Computed values

Formula & Space group & Case & Method & Remark & Result \\
\hline
Ca4MgTe5 & Immm & +2% biaxial strain in the (001) plane, other dimensions held & HISS & - & calculated band gap 2.82 eV \\
Ti$_{2}$InS & R3m & - & r2SCAN meta-GGA & - & electronic density of states near the Fermi level (within about 0.2 eV) 0.796 states/eV per atom; avg. Fermi velocity v$_{F}$ 2.610 10⁵ m/s; unscreened plasma energy averaged over polarisation directions 3.220 eV; unscreened plasma energy in the basal plane 3.692 eV; Drude plasma frequency for light polarized along c 1.961 eV; ρ$_{0λ}$ averaged over transport directions 15.41 10⁻¹⁶ Ω m² \\
SnP & R3m & - & v2-sregTM & - & electronic density of states near the Fermi level (within about 0.2 eV) 0.045 states/eV per atom \\
Ca$_{3}$Cu$_{2}$Ga & P4/mmm & - & DFT (PBEsol) & - & ΔE$_{f}$ -0.15 eV per atom \\
HgZnCd2Te4 & Pmm2 & - & DFT (PBEsol) & - & calculated band gap 0.31 eV \\
NaZnAs & P$\bar{6}$m2 & - & r2SCAN meta-GGA & - & ρ 4.004 g/cm³; mean NN distance 2.693 Å; lattice parameter along the a axis 4.134 Å; lattice constant c 4.576 Å; mean distance d$_{avg}$ of the 3 nearest atoms from the Zn site 2.387 Å \\
GaPGeS & P3m1 & - & HSE06+D3(BJ) & - & highest zone-center phonon frequency of the computed cell 394.7 cm^-1 \\
HfNbAsP & P$\bar{6}$m2 & - & OFR2 & doubtful: it includes the strain energy of another functional's geometry & ΔE$_{f}$ -1.02 eV per atom \\
TiTa2W3 & P4/mmm & - & PBEsol+DMFT & - & calculated band gap 0.00 eV \\
BaSr2CaS4 & P2/m & - & PET-MAD-S 1.6+D3(BJ) (machine-learned potential) & - & Hill-averaged shear modulus G$_{H}$ 34.46 GPa; Hill-averaged Young's modulus 85.21 GPa; Poisson's ratio (Voigt–Reuss–Hill average) 0.236; longitudinal sound velocity v$_{l}$ (polycrystalline) 5.247 km s⁻¹; polycrystalline transverse sound velocity 3.083 km s⁻¹; Debye temperature from elastic constants 336.9 K \\
Ra$_{2}$YMoO$_{6}$ & Fm$\bar{3}$m & - & r2SCAN+rVV10 & - & ΔE$_{f}$ -3.09 eV per atom \\
Ra$_{4}$AsP$_{3}$H$_{4}$ & R3m & - & DFT (PBEsol) & - & polycrystalline transverse sound velocity 1.698 km s⁻¹; Debye temperature from elastic constants 189.7 K \\
LiI2 & P-1 & - & DFT (PBEsol) & without LO-TO splitting & maximum zone-center phonon frequency (no LO-TO splitting) 312 cm^-1 \\
CaMgVI$_{6}$ & P312 & +2% biaxial strain in the (0001) plane & r2SCANh & - & magnetic moment per atom 0.33 μB/atom \\
CrCo$_{2}$Al & Fm$\bar{3}$m & +2% biaxial strain in the (001) plane, other dimensions held & optB88-vdW & - & electronic density of states near the Fermi level (within about 0.2 eV) 1.066 states/eV per atom; avg. Fermi velocity v$_{F}$ 1.166 10⁵ m/s; spin polarization near the Fermi level 98.22 %; max. atomic spin moment m$_{s}$ 1.564 Bohr magnetons; strain energy 11.74 meV per atom; mean in-plane stress σ$_{∥}$ (positive = tensile) 7.889 GPa \\
AgZn$_{2}$AlSeS$_{3}$ & Cm & - & DFT (PBEsol) & - & atomic volume 20.7 Å^3/atom \\
Cu$_{4}$Ni$_{2}$Sn$_{3}$Sb$_{3}$ & R32 & +3% biaxial strain in the (11-20) plane, other dimensions held & HSE06 hybrid DFT & - & calculated band gap 0.00 eV \\
Fe$_{2}$Co & I4/mmm & at 8 GPa & r2SCAN meta-GGA & - & electronic density of states near the Fermi level (within about 0.2 eV) 0.371 states/eV per atom; avg. Fermi velocity v$_{F}$ 5.792 10⁵ m/s; spin polarization near the Fermi level -25.44 %; max. atomic spin moment m$_{s}$ 2.893 Bohr magnetons \\
ordered Hf$_{0.5}$Ti$_{1.5}$GaN & P3m1 & on the lattice of HfV3Ga2N2 & HSE06 hybrid DFT & - & calculated band gap 0.00 eV \\
BaSrCd4Ag2Zn2 & Amm2 & - & MACE-MPA-0 (machine-learned potential) & - & ΔE$_{f}$ -0.25 eV per atom \\
Sn$_{3}$Sb$_{2}$Se$_{6}$ & P$\bar{3}$1m & - & r2SCAN-L & - & ΔE$_{f}$ -0.27 eV per atom \\
Ca$_{2}$ScC$_{3}$ & Immm & - & MACE-MPA-0 (machine-learned potential) & - & atomic volume 16.7 Å^3/atom \\
BaCaGe4O10 & P1 & - & r2SCAN meta-GGA & doubtful: the cell and its end members may not have kept one structure & formation energy referenced to the P$\bar{1}$ phases of CaGe$_{2}$O$_{5}$ and BaGe$_{2}$O$_{5}$ 11.78 meV per atom \\
In4GaP3Sb2 & Imm2 & - & r2SCAN+SOC & doubtful: it includes the strain energy of another functional's geometry & ΔE$_{f}$ -0.28 eV per atom \\
ordered Fe$_{3}$Sn$_{0.5}$Ge$_{0.5}$ & P4/mmm & - & BEEF-vdW & - & electronic density of states near the Fermi level (within about 0.2 eV) 0.822 states/eV per atom; spin polarization near the Fermi level -21.37 %; max. atomic spin moment m$_{s}$ 2.407 Bohr magnetons \\
CaSnO3 & Cmcm & -2% uniaxial strain along [100] & r2SCAN meta-GGA & - & lowest zone-center optical phonon frequency (negative if imaginary) 91.97 cm^-1; mean electronic dielectric constant ε$_{∞}$ 3.884; orientationally averaged refractive index in the long-wavelength limit 1.971 \\
Ag$_{2}$HgSiTe$_{2}$Se$_{2}$ & Pc & - & MACE-MPA-0 (machine-learned potential) & - & atomic volume 29.7 Å^3/atom \\
ordered Mg$_{0.75}$Zn$_{0.25}$Se & R$\bar{3}$m & at 5 GPa & mBEEF & - & atomic volume 18.7 Å^3/atom \\
Ba2In3Ge & R-3m & - & HSE06 hybrid DFT & - & ΔE$_{f}$ -0.46 eV per atom \\
LaCu2Al3 & P6/mmm & - & HSE06 hybrid DFT & - & atomic volume 17.8 Å^3/atom \\
Al4PAs3 & I-42m & - & DFT-LDA & - & polycrystalline transverse sound velocity 3.509 km s⁻¹; Debye temperature from elastic constants 416.5 K \\
MgScSn$_{2}$ & P4/mmm & - & AM05 & - & lowest zone-center optical phonon frequency (negative if imaginary) 97.92 cm^-1 \\